Computed values

crystal & symmetry & system & method & remark & result \\
\hline
LaFeSi$_3$ & I4mm & - & HISS & - & density of states within about 0.2 eV of the Fermi level 0.309 states/eV per atom \\
Ba3FeN3 & P63/m & Cl substituting for N, 1 in 12 & TM & doubtful: it includes the strain energy of another functional's geometry & substitution energy -0.80 eV \\
Yb$_2$Pd$_3$Ir & R-3m & - & SevenNet-l3i5 (machine-learned potential) & - & formation energy -0.68 eV per atom \\
LiMnO$_2$ & Fddd & neutral O$_{i}$ center, cell size N$_{atoms}$ = 32 & r²SCAN & - & largest shift of a host atom 0.663 Å \\
In$_2$AlAs$_3$ & Cm & Ge$_{Al}$ center, sublattice concentration 1/5 & r²SCAN & doubtful & substitution energy 1.80 eV \\
BiSbS$_2$I$_2$ & Pmn2$_1$ & - & rev-vdW-DF2 & - & volume 30.2 Å³ per atom \\
Ba2BiTaO6 & R-3 & Ge substituting for Ta, 1 in 4 & LDA & - & largest spin moment on one atom 0.049 μB \\
Rh5Pt3 & P4/mmm & (110) surface, 7.7 Å film & r²SCAN & - & mean distance to the nearest neighbour 2.646 Å; distance between the film's outermost nuclei 5.686 Å; shortest distance between two atoms 2.604 Å \\